{"formula": "Cs6H2Br3F", "sg": "No. 12", "xc": "r2SCAN + SOC", "magnitude of the valence-band spin splitting [meV]": 0.00, "linear spin-splitting coefficient for holes [eV Å]": 0.00, "energy separation of the spin-split conduction bands [meV]": 0.00, "coefficient α of the linear-in-k spin splitting in the conduction band [eV Å]": 0.00}
{"formula": "TiNb3", "sg": "No. 123", "xc": "DFT (r2SCAN)", "imaginary part of the interband dielectric function at 0.5 eV": 129, "imaginary part of the interband dielectric function at 0.75 eV": 71, "imaginary part of the interband dielectric function at 1 eV": 35, "imaginary part of the interband dielectric function at 1.25 eV": 25, "imaginary part of the interband dielectric function at 1.5 eV": 19, "imaginary part of the interband dielectric function at 2 eV": 15}
{"formula": "Ba2Rh3PdBi4", "sg": "No. 115", "xc": "r2SCAN+rVV10", "E_f [eV atom⁻¹]": -0.56}
{"formula": "SrSn", "sg": "No. 63", "xc": "DFT (r2SCAN)", "reflectance trough wavelength [nm]": 510, "reflectivity at the dip [%]": 42}